DFT results

At the DFT (PBEsol) level, tetragonal Cu3 Mg2 Nb1 [#123] shows a cell volume per atom of 14.8 Å3/atom.

At the MACE-MPA-0 (machine-learned potential) level, cubic Nb1 V4 W1 [#216] shows a lowest zone-centre optic mode frequency (negative when imaginary) of 134.6 cm⁻¹.

At the PBE0 level, Ca3AlGa2Si2TaO14 [C2] shows a θD^el of 447.8 K.

At the DFT (PBEsol) level, Y3ZnAl2 [P4/mmm] (on the lattice of Sc3ZnAl2) shows a density of electronic states g(E) within roughly 0.2 eV on either side of the Fermi level of 0.476 states/eV per atom, a direction-averaged Drude plasma frequency of 2.990 eV, an in-plane Drude plasma frequency of 3.013 eV, an unscreened plasma frequency along c of 2.943 eV, a ρ0λ averaged over transport directions of 23.18 10⁻¹⁶ Ω m² and a (ρλ)_ab of 21.07 10⁻¹⁶ Ω m².

According to DFT (PBEsol), monoclinic Al1 Cu4 [#12] has an electron-phonon coupling strength λ of 0.241 and an average distance an electron travels between collisions at 300 K of 20.76 nm.

According to hybrid DFT (HSE06), trigonal Al1 Ga2 In3 Sb6 [#157] has a theoretical energy band gap of 0.41 eV.

At the SevenNet-l3i5 (machine-learned potential) level, La2Ni2GeAs [P-6m2] shows an E_form of -0.91 eV atom⁻¹.

According to DFT (PBEsol), orthorhombic Mo1 Si8 W2 Zr1 [#47] has a lowest zone-centre optic mode frequency (negative when imaginary) of 143.0 cm⁻¹, an electron-phonon coupling strength λ of 0.199 and an average distance an electron travels between collisions at 300 K of 14.38 nm.